Computed values

RPBE predicts that a cubic Pd2ZnSi(110) slab (Fm-3m, no. 225) has a RPBE adsorption energy of H of 0.01 eV, an energy of adsorption of CO (GGA-RPBE) of -0.76 eV and a ΔE(*H) − ΔE(*CO) (GGA-RPBE) of 0.77 eV.